Within PBEsol, the Ag2F5H2(010) surface (No. 71) (7.2 Å thick film) is found to have an electronic DOS in a window of about ±0.2 eV centered on the Fermi energy of 0.564 states/eV per atom.
Within r2SCAN, ordered PbSe0.25Te0.75 (No. 65) is found to have a heat of formation of -0.54 eV per atom.
Within r2SCAN, the N6Y5Zr(010) surface (No. 12) (5.1 Å thick film) is found to have a surface energy σ of 2.50 J/m^2.
The (100) surface of Nb2In5 (P4/mbm) (15.0 Å film) was studied in rev-vdW-DF2 (remark: doubtful: it includes the strain energy of another functional's geometry), where its surface energy σ equals 1.46 J/m^2.